Crystal; Symmetry; System; Functional; Remark; Result; expt.
FeCrNb2; P4/mmm; -; SevenNet-0 (machine-learned potential); -; mean atomic volume 14 Å^3/atom; -
ordered Zr0.5Ti0.5O; P-6; -; SevenNet-l3i5 (machine-learned potential); -; lowest optical-branch frequency at the BZ center (negative for an imaginary mode) 119.4 1/cm; -
LiBSe2; P3m1; -1.5% biaxial strain parallel to (0001); GW (G0W0@PBE); doubtful: the step to a band edge, which was taken from another method's bands, may not hold here; theoretical bandgap energy 0.8 eV; -
ordered Sn0.0625Ge0.0625Si0.875; P-42m; +3% [001] uniaxial strain; PET-OMAD-S (machine-learned potential); -; "E_strained − E_unstrained 5.590 meV per atom; axial stress under uniaxial loading (tensile positive) 2.893 GPa"; -
CsCl-type FeCo; -; -; revTPSS; -; magnetic moment 2.3 Bohr magnetons per atom; saturation moment per atom 2.35 μB (CuZn type, 0 K, ordered state)
B1 ZrN; -; P = 10 GPa; r2SCAN; -; "DOS within ~0.2 eV of EF 0.314 states/eV per atom; mean Fermi speed 10.70 10⁵ m/s"; -
Al2NiCo; P4/mmm; -; MS2; -; "DOS within ~0.2 eV of EF 0.274 states/eV per atom; mean Fermi speed 7.182 10⁵ m/s; spin polarisation of the electronic states near the Fermi level 25.63 %; largest on-site spin moment 1.024 Bohr magnetons"; -
MoP; P63/mmc; -; PBEsol; -; "density of states at the Fermi energy 0.436 states/eV per atom; mean Fermi speed 5.987 10⁵ m/s"; -
Zr3SnPb2O9; P-3m1; at the lattice parameters of Pb2SnTi3O9; r2SCAN; -; "average nearest-neighbor distance ⟨dNN⟩ 2.122 Å; mean distance d_avg of the 6 nearest atoms from the Zr site 1.964 Å"; -
AuCsBr3; I4/mmm; at the lattice parameters of CsAuI3; HSE06@PBE; -; theoretical bandgap energy 2.1 eV; unstrained AuCsBr3 (distorted perovskite, I4/mmm): optical gap 1.6 eV (optical reflectivity)
Fe2NiK4O6; C2/m; -; PBE+U; -; formation enthalpy -1.5 eV atom⁻¹; -
Ba2YTaF12; C222; +2% uniaxial strain along [010], other dimensions held; HSE06@PBE; -; theoretical direct gap Eg,dir 7.336 eV; -
Nb2TaTiN4; P3m1; +3% biaxial (0001) strain at constant perpendicular cell length; r2SCAN+D3(BJ); -; "DOS within ~0.2 eV of EF 0.312 states/eV per atom; E_strained − E_unstrained 45.09 meV per atom; ⟨σ∥⟩ (tension positive) 21.90 GPa"; -
NaSb; P4/mmm; -; PBEsol; -; "crystal density 4.789 g cm⁻³; average nearest-neighbor distance ⟨dNN⟩ 3.233 Å; a-axis lattice constant 3.233 Å; unit-cell parameter c 4.803 Å; mean distance d_avg of the 12 nearest atoms from the Sb site 3.288 Å"; NaSb (monoclinic, P21/c): density 4.03 g/cm³ (calculated from crystal structure)
NiRu2CoSi4; Pm; -; MACE-MPA-0 (machine-learned potential); -; "polycrystalline shear modulus in the Voigt-Reuss-Hill approximation 93.84 GPa; Hill Young's modulus EH 240.2 GPa; polycrystalline Poisson's ratio ν (Hill average) 0.280; longitudinal sound velocity vl (polycrystalline) 6.643 km s⁻¹; speed of sound (shear waves, polycrystal) 3.672 km s⁻¹; elastic Debye temperature θD 519.6 K"; -
ordered In0.2Sc0.6Al0.2N; R3m; -; PBE; -; mean atomic volume 11 Å^3/atom; -